crystal & symmetry & system & theory & result \\
\hline
intermetallic Fe9Co17Al6 & Fm-3m, #225 & - & r2SCAN meta-GGA & net magnetization 1.59 μ_B/atom \\
Hf3Zr5N8 & R-3m & - & r2SCAN meta-GGA & net magnetization 0.00 μ_B/atom \\
intermetallic Ta2Ru & P4/mmm, #123 & - & r2SCAN meta-GGA & net magnetization 0.00 μ_B/atom \\
intermetallic Sc3HfOs8 & P3m1, #156 & (11-21) facet & r2SCAN meta-GGA & E_surf 2.86 J m⁻² \\